First-principles data

reaction FeF(CO)₃⁺(g) → Fe(CO)₃(g) + F⁺(g); ωB97M-V//ωB97X-D3(BJ) (remark: not checked against measurements; far from the other functionals); energy of dissociation at 0 K 14.73 eV
iridium (Ir) [#225], free-standing (110) slab, 1.77 nm thick,, at 300 K, for charge transport in the [11̄0] direction in a slab of 13 atomic planes; RPBE on rescaled r2SCAN geometries (remark: not checked against measurements); ballistic conductance per unit width at E − EF = -0.2 eV 34.1 G₀/nm; ballistic conductance per unit width at E − EF = -0.1 eV 33.3 G₀/nm; ballistic conductance per unit width at E − EF = +0.1 eV 34.7 G₀/nm; ballistic conductance per unit width at E − EF = +0.2 eV 36.6 G₀/nm
breaking of the Ge-O bond in a cluster model of GeO₂, Ge(OH)₃-OGeH₃, by aqueous H₂O₂ along a pathway that preserves the latter's O-O bond, 3 additional explicit water molecules, 1 M etchant, associative mechanism; ωB97M-V/C-PCM//B3LYP-D4 (remark: this method missed its lab check); maximum Gibbs energy rise from the reactants or any minimum to a later transition state at 25 °C 52.4 kJ mol⁻¹; log10 of the Eyring rate constant per bond (s⁻¹) at 25 °C and 1 M etchant 3.6
an O vacancy near the interface of amorphous Al2O3 on amorphous InGaZnO4, 5.1 Å into the amorphous Al2O3 from interface 2, at a site bonded to 3 Al, Fermi level at the VBM of amorphous InGaZnO4, against O2 molecules; HSE06 (remark: one site in one model; includes a wider rearrangement of the stack; not converged with the cell's size; a lower structure may be missing; not checked against measurements); E^f (q = +2) -2.01 eV
gas-phase dissociation AlMe(PH3) → Al(PH3) + CH3; ωB97M-V//ωB97X-D3(BJ) (remark: not checked against measurements); energy required to break the bond at T = 0 K 2.97 eV
H-capped diamond(111) (one H on every first-layer C) with adsorbed SiH₄, not dissociated, surface concentration 1.14E14 cm-2; r2SCAN+rVV10; substrate deformation energy E_def,sub 0.00 eV; molecular deformation energy on adsorption 0.00 eV; interaction energy of the deformed adsorbate and surface -0.17 eV; nonlocal dispersion contribution to the adsorption energy -0.13 eV; ΔZPE_ads 0.02 eV; highest-frequency harmonic mode of the adsorbate 2236 cm^-1
the Si adatom on Rh/Si-terminated MnP-type RhSi(101), top atoms shifted to the lowest form found in the cut's own cell; RPBE + transition-state theory with r2SCAN vibrations (remark: the same calculation in r2SCAN missed its lab check on pure metals' adatoms); log10 of the defect diffusion coefficient along [010] in cm²/s at 300 °C -5.1; log10 surface mass diffusivity δD [cm³/s], stoichiometric crystal, [010] direction, 100 °C -26.6; log10 surface mass diffusivity δD [cm³/s], stoichiometric crystal, [010] direction, 300 °C -20.7; log10 surface mass diffusivity δD [cm³/s], stoichiometric crystal, [010] direction, 400 °C -19.0
indium arsenide (InAs) [#216], interstitial hydrogen at an intrinsic stacking fault on the (111) plane, defect charge of +1; r2SCAN (VASP); Bader charge of H at the lowest-energy site in the fault -0.3 e; distance from H to its nearest As neighbour at the most energetically favourable site in the fault 1.532 Å; net atomic charge of H from Bader analysis, far from the fault -0.3 e; d_min(H–As) far from the fault 1.531 Å
α-quartz SiO2 [P3221], C on Si's site, in its lowest form at each charge; HSE06 (remark: the supercell may bias an open shell's anisotropy; not checked against measurements); minimum principal component of the elastic dipole tensor, charge state +1, Fermi level at the valence band maximum (positive for expansion) -7.4 eV; median eigenvalue of Pij for q = +1 and EF = Ev (positive = lattice expansion) -5.4 eV; maximum eigenvalue of the elastic dipole tensor Pij for q = +1 and EF = E_VBM (positive = expansive) 3.1 eV
S substituting for Co at the coincidence interface of Si-terminated CoSi2(111) with Ta-terminated WC-type TaN(0001), Γ = 1/0.86 atoms/nm², 7:12 interface supercell, twisted by 10.9°, TaN lattice strained -2.2% and -2.2%; r2SCAN (remark: this method missed its lab check; an idealized interface, with no sites tried inside the TaN; the conductor would break within itself first); Δ(2γ_int) per solute atom in the Rice-Wang model, solute on the CoSi₂ fracture surface (negative = embrittling) -2.24 eV; W_sep(segregated) − W_sep(clean) per unit area, solute on the CoSi₂ fracture surface -0.42 J/m^2
N_O in amorphous In-Ga-Zn-O (In:Ga:Zn = 1:1:4), site: O, original bond lengths: O–Ga 1.84 and 1.88 Å, O–Zn 2.02 and 2.25 Å; DD-PBE0 (remark: a learned potential made the glass; not checked against measurements, and a related check on crystals missed; a single hole may be bound too weakly; one site in one model; includes a lasting rearrangement of the glass); effective Hubbard correlation energy U of the defect -0.60 eV
the reaction Cu(dmap)2* + H* → Cu(dmap)* + Hdmap* on Al-terminated θ-CuAl2(001), Hdmap: 1-dimethylamino-2-propanol, dmap: 1-dimethylamino-2-propoxide; rev-vdW-DF2 (remark: this method puts whole depositions too far uphill); ΔrE for separately adsorbed species 0.03 eV
gas-phase DEA channel PH₂(NCO) + e⁻ → PH₂ + NCO⁻; PBE0-D3(BJ)//ωB97X-D3(BJ) (remark: not checked against measurements); thermochemical threshold at 0 K 0.13 eV
indium gallium zinc oxide (ZnInGaO₄) [#160], Zr incorporated on the Ga sublattice, ordered host, defect charge +1, carrier scattering of phonons omitted, direction-averaged; PBEsol (partly with r2SCAN force constants) + T-matrix and Boltzmann transport (remark: the same calculation in r2SCAN missed its lab check on dopants that give free carriers; the defect's scattering is probably a little low; the real, disordered material conducts heat much less well); defect concentration giving ΔκL/κL,0 = −10% at room temperature 2.3e+20 cm^-3
B31 nickel monosilicide, N incorporated on the Si sublattice; RPBE (remark: not checked against measurements); trace of the relaxation volume tensor -3.6 Å3; slope of the defect formation energy versus biaxial strain in the (001) plane (tensile positive) 89 meV/%; strain coefficient of the formation energy for uniaxial stress along [100], tension positive 8 meV/%
gas-phase dissociative ionization e⁻ + Ga(C5Me5)Me → Ga(C5Me5) + CH3⁺ + 2 e⁻; B2GP-PLYP-D3(BJ)//ωB97X-D3(BJ) (remark: not checked against measurements); thermochemical threshold at 0 K 10.10 eV
I-covered RuAl(110) at a coverage of 4.0 I atoms/nm², starting from the clean surface, reaction I(g) → I(surface), surface unit cell of 1.00 nm²; RPBE//r2SCAN+rVV10 (remark: r2SCAN+rVV10 missed its lab check; r2SCAN+rVV10's magnetism here may be an artefact); avg. reaction energy, zero to current coverage -2.62 eV
β-Si3N4(0001) with 6.0 Si-H and 6.0 NH per nm², reaction RuO4 → RuO4(H)* (in which the surface's Si-H bond parts, with what it took from the surface in brackets), 1.50 nm² cell; HSE06-D3(BJ)//r2SCAN+rVV10 (remark: r2SCAN+rVV10 missed its lab check on barriers; the path was followed in a higher electronic state); transition-state energy relative to the separated reactants -0.18 eV
the reaction Ta(NH2)Cl2* → Ta(NH2)Cl* + Cl* on N-terminated ε-TaN(10-11); harmonic transition-state theory on RPBE//rev-vdW-DF2; log10 of the rate constant of the forward reaction in s⁻¹ at 200 °C 11.2; log10 of the rate constant of the forward reaction in s⁻¹ at 300 °C 11.5; log10 of the rate constant of the forward reaction in s⁻¹ at 400 °C 11.7; log10 of the reverse reaction rate per site in s⁻¹ at unit coverages and 300 °C 5.9
Ne + Ga system (two neutral atoms in free space), lowest state found, referenced to the free atoms; scalar-relativistic Hartree-Fock (remark: not checked against measurements); interaction energy at a separation of 0.45 Å 844.3 eV; interaction energy at a separation of 0.5 Å 619.5 eV; interaction energy at a separation of 0.6 Å 355.2 eV; interaction energy at a separation of 0.7 Å 219.2 eV; interaction energy at a separation of 0.8 Å 136.3 eV; interaction energy at a separation of 0.9 Å 82.47 eV
p(2×2) buckled-dimer reconstruction of clean Si(100), band of the Si-O stretch of O bonded to Mo and Si (mixed with the Mo-O stretch of O bonded to Mo and Si; one mode per cell) at the reacting site after the step MoO2Cl2 → MoO2Cl* + Cl*, 1.2 nm² supercell; r2SCAN+rVV10 (remark: not checked against measurements; this method's intensities are noisy on Si and Ge, and weak ones by twofold or more; the product may have lower forms); infrared intensity I⊥ (per cell, field perpendicular to the surface plane) 24 km/mol
Mo + I system (two neutral atoms in free space), energies in the center-of-mass system, classical scattering by the repulsive branch of the lowest state identified; scalar-relativistic Hartree-Fock (remark: not checked against measurements); transport cross section at 100 eV 5.85 Å²; transport cross section at 300 eV 3.62 Å²; transport cross section at 1000 eV 1.95 Å²; transport cross section at 3000 eV 1.05 Å²
FSG (SiOF) with 7 at.% F (modeled as Si₃₆F₈O₆₈), one HF molecule, most stable site in a single supercell, center 2.76 Å from the nearest unperturbed host atom, shortest guest–host distance d(H–O) = 1.72 Å, static; r2SCAN+rVV10 (remark: the glass is a bond-switching model); Bader charge q_mol of the molecule -0.04 e; bond length of the molecule 0.952 Å; Δr_max of the host atoms 0.28 Å; ΔE_strain of the amorphous host 0.11 eV
reaction CH2CCH* → CH2C* + CH* on Si/Ti-terminated C54-TiSi2(131) (axes a < b < c); rev-vdW-DF2 (remark: a much lower path may exist); C–C distance at the transition state (breaking bond) 1.79 Å; modulus of the imaginary harmonic frequency of the transition structure on a rigid slab 231 cm^-1; transition-state net Bader charge of the adsorbate -2.26 e; ZPE correction to the forward barrier -0.06 eV